{"compound": "Ti12PtSn3", "space_group": "Pmmm", "method": "r2SCAN meta-GGA", "electrons per atom (filled shells, Ti 3d)": 3.0, "band centre from the Fermi level (filled shells, Ti 3d) [eV]": -1.29, "electrons per atom (filled shells, Pt 5d)": 8.8, "band centre from the Fermi level (filled shells, Pt 5d) [eV]": -4.07, "electrons per atom (filled shells, Sn 5s)": 1.3, "band centre from the Fermi level (filled shells, Sn 5s) [eV]": -8.38}
{"compound": "CoMnCrO₄", "space_group": "#91", "method": "r2SCAN+U", "electrons per atom (filled shells, Co 3d)": 7.2, "band centre from the valence band top (filled shells, Co 3d) [eV]": -3.63, "electrons per atom (filled shells, Mn 3d)": 4.9, "band centre from the valence band top (filled shells, Mn 3d) [eV]": -4.36, "electrons per atom (filled shells, Cr 3d)": 4.1, "band centre from the valence band top (filled shells, Cr 3d) [eV]": -3.04}
{"compound": "MgRh₂B", "space_group": "#51", "method": "r2SCAN meta-GGA", "electrons per atom (filled shells, Rh 4d)": 8.4, "band centre from the Fermi level (filled shells, Rh 4d) [eV]": -2.76, "electrons per atom (filled shells, B 2p)": 2.4, "band centre from the Fermi level (filled shells, B 2p) [eV]": -4.56}
{"compound": "AgHg2AlTe4", "space_group": "I-42m", "method": "r2SCAN+rVV10", "electrons per atom (filled shells, Ag 4d)": 9.9, "band centre from the valence band top (filled shells, Ag 4d) [eV]": -3.70, "electrons per atom (filled shells, Hg 5d)": 10, "band centre from the valence band top (filled shells, Hg 5d) [eV]": -6.94, "electrons per atom (filled shells, Al 3p)": 1.8, "electrons per atom (filled shells, Te 5s)": 1.8}
{"compound": "C₁₄H₈AgN₅", "space_group": "#15", "method": "r2SCAN+rVV10", "electrons per atom (filled shells, H 1s)": 0.7, "band centre from the valence band top (filled shells, H 1s) [eV]": -6.67}
{"compound": "EuIrSn₂", "space_group": "#63", "method": "r2SCAN meta-GGA", "electrons per atom (filled shells, Sn 5s)": 1.3, "band centre from the Fermi level (filled shells, Sn 5s) [eV]": -7.78, "electrons per atom (filled shells, Sn 5p)": 2.6, "band centre from the Fermi level (filled shells, Sn 5p) [eV]": -3.22}
{"compound": "Mg₂Zr₂Ir₃", "space_group": "#166", "method": "r2SCAN meta-GGA", "electrons per atom (filled shells, Zr 4d)": 3.1, "band centre from the Fermi level (filled shells, Zr 4d) [eV]": -2.91, "electrons per atom (filled shells, Ir 5d)": 8.2, "band centre from the Fermi level (filled shells, Ir 5d) [eV]": -2.75}
{"compound": "SrAg₂PdF₆", "space_group": "#14", "method": "r2SCAN meta-GGA", "electrons per atom (filled shells, Ag 4d)": 9.9, "band centre from the valence band top (filled shells, Ag 4d) [eV]": -1.40, "electrons per atom (filled shells, Pd 4d)": 8.4, "band centre from the valence band top (filled shells, Pd 4d) [eV]": -2.01, "electrons per atom (filled shells, F 2p)": 5.7, "band centre from the valence band top (filled shells, F 2p) [eV]": -4.26}
{"compound": "Nowotny–Juza LiCdAs", "method": "r2SCAN meta-GGA", "electrons per atom (filled shells, Cd 4d)": 10, "band centre from the valence band top (filled shells, Cd 4d) [eV]": -8.85, "electrons per atom (filled shells, As 4s)": 1.8, "band centre from the valence band top (filled shells, As 4s) [eV]": -10.77, "electrons per atom (filled shells, As 4p)": 4.8, "band centre from the valence band top (filled shells, As 4p) [eV]": -2.43}
{"compound": "C7H6N2O3S2", "space_group": "C2/c", "method": "r2SCAN+rVV10", "electrons per atom (filled shells, N 2p)": 3.9, "band centre from the valence band top (filled shells, N 2p) [eV]": -6.42, "electrons per atom (filled shells, S 3p)": 2.6, "band centre from the valence band top (filled shells, S 3p) [eV]": -4.59}
{"compound": "La₂Ge₃Si", "space_group": "#44", "method": "r2SCAN meta-GGA", "electrons per atom (filled shells, La 5d)": 2.1, "band centre from the Fermi level (filled shells, La 5d) [eV]": -2.55, "electrons per atom (filled shells, La 4f)": 0.2, "band centre from the Fermi level (filled shells, La 4f) [eV]": -1.54, "electrons per atom (filled shells, Ge 4s)": 1.4, "band centre from the Fermi level (filled shells, Ge 4s) [eV]": -8.68}
{"compound": "LaAgAl", "space_group": "#189", "method": "r2SCAN meta-GGA", "electrons per atom (filled shells, Al 3p)": 2.3, "band centre from the Fermi level (filled shells, Al 3p) [eV]": -2.22}
{"compound": "AgIn₂Te₃At", "space_group": "#8", "method": "r2SCAN+rVV10", "electrons per atom (filled shells, Ag 4d)": 9.9, "band centre from the valence band top (filled shells, Ag 4d) [eV]": -3.76, "electrons per atom (filled shells, In 5s)": 1.1, "band centre from the valence band top (filled shells, In 5s) [eV]": -6.23, "electrons per atom (filled shells, In 5p)": 1.7, "electrons per atom (filled shells, Te 5s)": 1.7}
{"compound": "Y₃Ir₃Si", "space_group": "#12", "method": "r2SCAN meta-GGA", "electrons per atom (filled shells, Y 4d)": 2.0, "band centre from the Fermi level (filled shells, Y 4d) [eV]": -2.49, "electrons per atom (filled shells, Ir 5d)": 8.2, "band centre from the Fermi level (filled shells, Ir 5d) [eV]": -2.71, "electrons per atom (filled shells, Si 3p)": 2.8, "band centre from the Fermi level (filled shells, Si 3p) [eV]": -4.23}
{"compound": "NaSrFeH₆", "space_group": "#216", "method": "r2SCAN meta-GGA", "electrons per atom (filled shells, Fe 3d)": 6.9, "band centre from the valence band top (filled shells, Fe 3d) [eV]": -1.45, "electrons per atom (filled shells, H 1s)": 1.4, "band centre from the valence band top (filled shells, H 1s) [eV]": -3.11}
{"compound": "Cs₂Cd₃Te₄", "space_group": "#72", "method": "r2SCAN+rVV10", "electrons per atom (filled shells, Te 5p)": 5.1, "band centre from the valence band top (filled shells, Te 5p) [eV]": -1.54}
{"compound": "Cs₃MnH₆", "space_group": "#225", "method": "r2SCAN meta-GGA", "electrons per atom (filled shells, Cs 5p)": 6.0, "band centre from the Fermi level (filled shells, Cs 5p) [eV]": -10.75, "electrons per atom (filled shells, Mn 3d)": 5.3, "band centre from the Fermi level (filled shells, Mn 3d) [eV]": -4.30, "electrons per atom (filled shells, H 1s)": 1.5, "band centre from the Fermi level (filled shells, H 1s) [eV]": -4.21}
{"compound": "Ti₈MoSb₂", "space_group": "#71", "method": "r2SCAN meta-GGA", "electrons per atom (filled shells, Ti 3d)": 3.0, "band centre from the Fermi level (filled shells, Ti 3d) [eV]": -1.43, "electrons per atom (filled shells, Mo 4d)": 5.5, "band centre from the Fermi level (filled shells, Mo 4d) [eV]": -2.15, "electrons per atom (filled shells, Sb 5s)": 1.5, "band centre from the Fermi level (filled shells, Sb 5s) [eV]": -10.75}
{"compound": "beta-In₂S₃", "method": "r2SCAN meta-GGA", "electrons per atom (filled shells, In 5s)": 0.9, "band centre from the valence band top (filled shells, In 5s) [eV]": -5.84, "electrons per atom (filled shells, In 5p)": 1.5, "electrons per atom (filled shells, S 3p)": 4.7, "band centre from the valence band top (filled shells, S 3p) [eV]": -2.09}
{"compound": "CaPt2", "space_group": "P63/mmc", "method": "r2SCAN meta-GGA", "electrons per atom (filled shells, Pt 5d)": 9.2, "band centre from the Fermi level (filled shells, Pt 5d) [eV]": -3.33}
{"compound": "Na₂ZrGeO₅", "space_group": "#14", "method": "r2SCAN meta-GGA", "electrons per atom (filled shells, Zr 4d)": 1.8, "band centre from the valence band top (filled shells, Zr 4d) [eV]": -2.96, "electrons per atom (filled shells, Ge 4s)": 0.5, "band centre from the valence band top (filled shells, Ge 4s) [eV]": -6.85, "electrons per atom (filled shells, Ge 4p)": 1.0, "band centre from the valence band top (filled shells, Ge 4p) [eV]": -3.97}
{"compound": "Sc₃Ta₃Ru₁₀B₄", "space_group": "#38", "method": "r2SCAN meta-GGA", "electrons per atom (filled shells, B 2p)": 2.4, "band centre from the Fermi level (filled shells, B 2p) [eV]": -3.97}
{"compound": "orthorhombic TlNO₃", "method": "r2SCAN meta-GGA", "electrons per atom (filled shells, Tl 6s)": 1.9, "band centre from the valence band top (filled shells, Tl 6s) [eV]": -2.63, "electrons per atom (filled shells, Tl 6p)": 0.5, "band centre from the valence band top (filled shells, Tl 6p) [eV]": -4.59, "electrons per atom (filled shells, N 2p)": 1.8, "band centre from the valence band top (filled shells, N 2p) [eV]": -7.81}
{"compound": "La3NiAl5", "space_group": "P-62m", "method": "r2SCAN meta-GGA", "electrons per atom (filled shells, Al 3p)": 2.2, "band centre from the Fermi level (filled shells, Al 3p) [eV]": -2.33}